Simulation summary

KGaBr3 (space group C2/m)
functional: PET-OMat-S (machine-learned potential)
average volume per atom: 38.3 Å³/atom

Ag2Se3Mo3O16 (space group C2)
functional: SevenNet-l3i5 (machine-learned potential)
average volume per atom: 15.2 Å³/atom